{"formula": "EuYPd2", "sg": "Amm2", "xc": "r2SCAN meta-GGA", "atomic volume [Å3/atom]": 23.5}